When the C$_6$HfMo$_3$ScV (11-22) surface in #188 is calculated with r2SCAN, the surface energy is 2.36 J/m2.